With DFT-r2SCAN, we obtain for cubic magnesium aluminate (Fd-3m, No. 227) (spinel-type structure, shear on the (111) plane in the [1-10] direction, remaining stresses relaxed to zero) a min. optical phonon freq. (Γ point, 24.5% shear strain, imaginary if < 0) of 4.17 THz.
Calculations on a surface Co atom (bonded to H and 9 Co, and to C of the adsorbate; 0.1 Å above the adsorbate-free surface's top heavy atom) beside intact adsorbed AlEt3 on bare Co(0001) (coverage 1.19 per nm²) with r2SCAN+rVV10 (remark: partly dissociated, with a bond stretched by over 18%; at best metastable, as a reacted form is lower) yield a Co–H bond length of 1.86 angstrom, a min. Co-Co bond distance of 2.42 angstrom, a length of the longest cobalt–cobalt bond of 2.52 angstrom and a Co–C bond length to the adsorbate of 2.36 angstrom.
Calculations on an N atom (bonded to 3 Si at 1.66 to 1.80 Å; 2.6 Å from the defect's centre; 4.0 Å into the amorphous Si3N4 from the interface) at interstitial O (charge -2; 3.2 Å into the amorphous Si3N4 from the interface) in a stack of SiO2 with an underlying Si3N4 layer with r2SCAN ΔSCF on HSE06 geometries (remark: atoms' shifts narrowly missed their lab check; one small model of the interface; not converged with the cell's size) yield a ΔEB(N 1s) referenced to the average line position inside the a-Si3N4 layer without the defect of -1.33 eV.
Calculations on an isolated W atom adsorbed on Ru(0001) covered by two pseudomorphic Mo overlayers with r2SCAN+rVV10 (remark: this method missed its lab check on metal adatoms; the adatom is partly embedded, or the surface buckles under it; the added element's arrangement is assumed) yield an Eb of the adatom relative to the free atom (negative = bound) of -6.171 eV.